DFT results

formula; symmetry; functional; remark; mixing energy relative to Ca3NSb and Sr3NSb in the Pm-3m structure [meV atom⁻¹]
Sr2CaNSb; P4/mmm; GGA-PBEsol; doubtful: the cell and its end members may not have kept one structure; 13.86